Q: What does r²SCAN give for monoclinic CuTiTe2 in P21/m?
A: The bulk modulus K is 54 GPa.

Task: estimate the r²SCAN+U result for orthorhombic MnTeO4 in Cmmm.
Answer: mean atomic volume 11.9 A^3/atom

Task: estimate the r²SCAN result for tetragonal Y2NiCuC in P4/mmm.
Answer: lightness in the CIE L*a*b* color space 73, CIELAB a* 1, yellowness (b*) -3 and C* (CIELAB color) 3

Task: estimate the r²SCAN result for orthorhombic Y3Pd2Sn3 in Cmcm.
Answer: Sn 5p PDOS per atom integrated over occupied states 3.0 and DOS-weighted average of E − EF over occupied Sn 5p states -2.68 eV

Task: estimate the r²SCAN shifted to the HSE06 gap result for PdP2 in Pa-3.
Answer: refractive index n (λ → ∞) 5.13, high-frequency dielectric constant 26.3, refractive index n (λ = 589 nm) 4.79, optical absorption edge at 1 μm⁻¹ (direct transitions only) 1.09 eV, theoretical optical absorption onset relative to Eg 0.72 eV and optical absorption edge at 10 μm⁻¹ (direct transitions only) 1.20 eV

Q: What does r²SCAN give for monoclinic La2ZnSn in P21/m?
A: The maximum ρλ over the transport axes is 154 ×10⁻¹⁶ Ω m².

Q: What does r²SCAN give for cubic HfIr7 in Fm-3m?
A: The dNN(Hf–Ir) is 2.75 angstrom and the shortest Ir–Ir distance is 2.75 angstrom.

Q: What does r²SCAN give for Sc12Ni6P in Im-3?
A: The spectral reflectance R(λ) at 450 nm is 50 %, the spectral reflectance R(λ) at 550 nm is 52 %, the spectral reflectance R(λ) at 633 nm is 50 % and the spectral reflectance R(λ) at 650 nm is 49 %.

Task: estimate the r²SCAN result for tetragonal LaMg8Ir4 in I4/mmm.
Answer: shear modulus 35.9 GPa, Young's modulus of elasticity 95.9 GPa, Poisson ratio (ν) 0.33, density 7.61 g/cm^3, bulk modulus (K) 96.1 GPa and Ranganathan–Ostoja-Starzewski anisotropy index 1.2

Task: estimate the r²SCAN result for tetragonal Ni7SbP2 in I4/mmm.
Answer: elastic stiffness C11 301 GPa, elastic stiffness C12 145 GPa, elastic stiffness C13 141 GPa, elastic stiffness C33 299 GPa, elastic stiffness C44 83.8 GPa and elastic stiffness C66 24.3 GPa

Q: What does r²SCAN give for rhombohedral HfTiCSe in R3m?
A: The DOS-weighted average of E − EF over occupied Se 4p states is -4.97 eV.

Q: What does r²SCAN give for tetragonal TiNi2Si3 in I4/mmm?
A: The dNN(Ni–Si) is 2.17 angstrom and the dNN(Ti–Si) is 2.82 angstrom.

Task: estimate the r²SCAN result for orthorhombic HfNiGa4 in Cmcm.
Answer: orbital-resolved DOS at EF for Hf 5d (eV⁻¹ per Hf atom) 0.69, orbital-resolved DOS at EF for Ni 3d (eV⁻¹ per Ni atom) 0.36, orbital-resolved DOS at EF for Ga 4s (eV⁻¹ per Ga atom) 0.064 and orbital-resolved DOS at EF for Ga 4p (eV⁻¹ per Ga atom) 0.13

Q: What does r²SCAN+rVV10 give for monoclinic KTcBr3 in C2/m?
A: The formation energy from the elements is -1.04 eV atom⁻¹.

Task: estimate the r²SCAN result for tetragonal RhCuSn4 in I41/amd.
Answer: average QTAIM charge of Rh -0.91 e, average QTAIM charge of Cu -0.38 e and average QTAIM charge of Sn 0.32 e

Task: estimate the r²SCAN+rVV10 result for monoclinic C10H10N4O6Zn in P21/c.
Answer: N 2p PDOS per atom integrated over occupied states 3.3, occupied N 2p band centre relative to the VBM -4.28 eV, H 1s PDOS per atom integrated over occupied states 0.6 and occupied H 1s band centre relative to the VBM -6.44 eV

Q: What does r²SCAN+rVV10 give for monoclinic Ba6AsP2 in C2/m (remark: metallic, and in good metals electrons carry most of the heat)?
A: The Pugh's ratio B/G is 1.91, the longitudinal wave velocity is 2.53 km s⁻¹, the transverse acoustic velocity is 1.40 km s⁻¹, the average elastic wave velocity vm is 1.56 km s⁻¹, the θD is 127 K and the glass limit of κ_lat is 0.22 W/m·K.

Q: What does r²SCAN give for orthorhombic BaCa3Ge2 in Pmc21?
A: The conduction-band effective mass is 0.28 mₑ.

Task: estimate the r²SCAN result for orthorhombic LuPt2Si in Pnma.
Answer: bulk modulus K 170 GPa

Task: estimate the r²SCAN result for NiPd4Cu5 in P4/mmm.
Answer: Re εr at 633 nm wavelength -9.8 and Im(ε) at 633 nm 19

Q: What does HSE06 give for tetragonal CsRbReO4 in I-4?
A: The theoretical Eg^dir is 2.24 eV.

Task: estimate the HSE06 result for orthorhombic C11H18N8O3 in Pmn21.
Answer: theoretical Eg^dir 4.85 eV and theoretical SOC-corrected band gap 4.85 eV

Q: What does r²SCAN give for tetragonal NbPd5Al in P4/mmm?
A: The principal EFG component Vzz at the Nb site is 2.73 ×10²¹ V/m², the quadrupole asymmetry parameter for niobium is 0.00, the Nb quadrupolar coupling constant CQ (absolute value) is 21.1 MHz, the frequency of the uppermost Nb NQR line is 3.52 MHz, the principal EFG component Vzz at the Al site is -0.28 ×10²¹ V/m² and the quadrupole asymmetry parameter for aluminum is 0.00.

Q: What does r²SCAN+rVV10 give for tetragonal BaPtCl4 in I-4m2?
A: The principal EFG component Vzz at the Ba site is -3.61 ×10²¹ V/m², the quadrupole asymmetry parameter for barium is 0.00, the Ba quadrupolar coupling constant CQ (absolute value) is 20.6 MHz, the frequency of the uppermost Ba NQR line is 10.3 MHz, the principal EFG component Vzz at the Cl site is 19.5 ×10²¹ V/m² and the quadrupole asymmetry parameter for chlorine is 0.39.

Task: estimate the r²SCAN result for AgSe2O5 in Pbcn.
Answer: electron density-of-states effective mass 6.7 mₑ, Nc at 300 K 4.4e+20 cm^-3, E(next same-spin CB) − E(lowest CB) 0.00 eV, hole mass 2.7 mₑ, hole density-of-states effective mass 4.3 mₑ and effective DOS Nv (T = 300 K) 2.2e+20 cm^-3

Task: estimate the r²SCAN result for monoclinic V8Ga3 in C2/m.
Answer: mean atomic volume 13.7 A^3/atom

Q: What does r²SCAN give for orthorhombic La2Cu3Ge in Fmmm?
A: The Re εr at 633 nm wavelength is -5.6 and the Im(ε) at 633 nm is 16.

Task: estimate the r²SCAN+U result for Na2Sr2NpO6 in C2/m.
Answer: average QTAIM charge of Na 0.88 e, average QTAIM charge of Sr 1.59 e, average QTAIM charge of Np 2.72 e and average QTAIM charge of O -1.28 e

Task: estimate the r²SCAN+U result for triclinic La4Co3MnO12 in P-1.
Answer: formation energy from the elements -2.69 eV atom⁻¹

Q: What does r²SCAN give for tetragonal CrRh6Cu in P4/mmm?
A: The net spin moment is 0.00 Bohr magnetons per atom.

Q: What does r²SCAN give for monoclinic Y4CoSb in P21/m?
A: The dNN(Y–Co) is 2.66 angstrom and the dNN(Y–Sb) is 3.11 angstrom.

Task: estimate the r²SCAN result for orthorhombic Na3Cm2(BO3)3 in Amm2.
Answer: highest spin moment in any atom-centred sphere 6.45 μB, avg. spin splitting (VBM − 1 eV to VBM) 0.030 eV, avg. spin splitting (CBM to CBM + 1 eV) 0.008 eV and total energy of the lowest non-AM ordering minus that of the lowest AM ordering -0.1 meV per magnetic atom